Calculated properties

Q: What does r2SCAN+rVV10 give for Fd-3m YIr2(110) on Cc Cu2GeS3(010) (remark: this method failed a lab check: work of separation)?
A: The work of separation per unit area is 2.56 J m⁻².

Task: estimate the r2SCAN+rVV10 result for hexagonal Ru(0001) with a cubic LaPt$_{2}$(111) overlayer.
Answer: work of separation per unit area 3.53 J m⁻², shortest interfacial contact distance 2.71 Å and CPD -1.17 eV